{"formula": "beta-Si3N4", "case": "H at an interstitial site adjacent to Ti replacing Si (H_i–Ti_Si), q = -2, point group Cs", "xc": "PBEsol at r2SCAN's lattice", "mean distance from H to 2 Si neighbours (for the defect's H, 84-site cell, one k-point) [Å]": 1.762}
{"formula": "4H-SiC", "case": "H at an interstitial site adjacent to O replacing C (H_i–O_C), 4H, q = -1, C1 defect symmetry", "xc": "RPBE at r2SCAN's lattice", "mean distance from H to 2 Si neighbours (for the defect's H) [Å]": 1.645, "bond length O-Si (the shortest at the defect) [Å]": 1.650}